Calculated properties

At the DFT (r2SCAN) level, the (130) surface of Rb2ThMo3O12 (C2/c) shows a surface energy per unit area of 0.30 J/m^2.

According to DFT (r2SCAN), the (010) surface plane of monoclinic HgCd2Te3 (Cc, #9) has a surface energy per unit area of 0.21 J/m^2.

At the DFT (r2SCAN) level, the (11-23) surface plane of NiAs-type titanium monoantimonide shows a surface energy per unit area of 1.20 J/m^2.

According to DFT (r2SCAN), the (111) surface plane of cubic Ni7Ge (Fm-3m, #225) has a surface energy per unit area of 1.88 J/m^2.